Formula	Case	Theory	Remark	Result
antipolar Pbca phase of HfO2 with 6.25% Si substitution on the cation sublattice	polar-phase (111) in-plane lattice, ε_∥ = +1%, this phase in its lowest-energy epitaxial orientation, single quasirandom Hf30Si2O64 supercell	r²SCAN	not checked against measurements	calculated VBM–CBM gap (counting any defect levels) 4.42 eV
perovskite SrTiO3 with 2 Ta for Ti and 1 Sr vacancy in 8 formula units	lowest arrangement found, stress-free, space group P2	DD-PBE0 on r2SCAN+rVV10 geometries	not checked against measurements	calculated VBM–CBM gap 3.50 eV